r²SCAN+rVV10 predicts that a free-standing (0001) film of 6 cation layers cut from wurtzite (P63mc) AlN (2×2 cell, with 1 × (OH⁻ added on the positive face and H⁺ added on the negative face) per 33 Å² cell) (remark: not checked against measurements; it may have no barrier to the lower form; only metastable) has a mean M–(μ_3-N) bond distance on the face with negative bound charge of 1.79 Å, a mean Bader charge on N atoms coordinated to 3 cations on the negatively poled surface of -2.33 e, a mean M–(μ_4-N) bond distance on the face with negative bound charge of 1.91 Å, a mean Bader charge on N atoms coordinated to 4 cations on the negatively poled surface of -2.38 e, a mean distance from NH to its 3 neighboring cations at the surface with negative polarization charge of 1.89 Å and a mean q_Bader of NH bound to 3 cations (P− surface) of -1.63 e.